* Mo9Zn7Al20(201) surface (space group No. 12): r2SCAN surface energy 1.90 J m⁻²
* NaGdSi2N4(102) surface (space group No. 82): r2SCAN surface energy 1.84 J m⁻²